According to LAK on r2SCAN geometries, a Zn atom (bonded to 4 O; to 3 O without the defect; 3.75 Å from the defect) at interstitial H (charge -1; as H on metal; nearest metals Ga at 1.5 Å, Ga at 2.8 Å, Zn at 3.0 Å, Ga at 3.1 Å and Zn at 3.7 Å) in low-density a-InGaZnO4 (ρ = 5.24 g/cm³) (remark: such values missed their lab check; a learned potential made the glass; usually not the lowest form at this charge) has a nuclear quadrupole coupling constant C_Q of ⁶⁷Zn of 49.0 MHz.